Computed values

We ran GGA-PBEsol on InB3P4 (P-43m) and found that its V/N is 14.6 Å^3/atom.